DFT results

According to DFT-PBEsol, a sheet of WMoS4 (+0.75% biaxial strain in its plane) has a mean nearest-neighbour distance of 2.399 Å, a thickness between the outermost atoms of 3.111 Å, a shortest bond length from Mo to its first coordination sphere of 2.399 Å and a longest Mo bond length in the first coordination shell of 2.404 Å.